the study of a defect (r2SCAN+rVV10, against HSE06's band edges, with one trapped carrier's self-interaction removed) gives a substitutional Se impurity at the Br site (Se(Br)) in Br1 Ge1 P1 (Pnma, orthorhombic) a defect's formation energy in mid-gap, under the growth that favours it of 1.01 eV.